Computed values

Calculations on Am4O10Pu [I4/mmm] with HSE06 yield a calculated direct band gap of 1.08 eV.